DFT results

1. rubidium orthosilicate(101) (#82): DFT-r2SCAN surface energy 0.18 J/m2
2. LiSr4BiTe3 (Pmmn), (001) surface: r2SCAN+rVV10 surface energy 0.50 J/m2
3. La2Cu2O5 (Pbam), (010) surface: r2SCAN+U surface energy 0.73 J/m2
4. calcium nickel copper arsenide (Ca₂NiCuAs₂) (#187), (10-12) face, nonmagnetic calculation: r2SCAN+rVV10 surface energy 1.15 J/m2
5. sodium tantalum tungsten selenide (Na₁₃Ta₃W₂Se₂₀) (#9), (20-3) face: r2SCAN+rVV10 surface energy 0.24 J/m2
6. barium aluminum sulfide (Ba₂Al₈S₁₃) (#6), (101) face, same facet, different termination: DFT-r2SCAN (remark: perhaps lowered by a distortion) surface energy 0.54 J/m2
7. MnClF(001) (#59): r2SCAN+rVV10 surface energy 0.11 J/m2
8. intermetallic SrCu₉Al₄(0001) (#166): DFT-r2SCAN surface energy 0.95 J/m2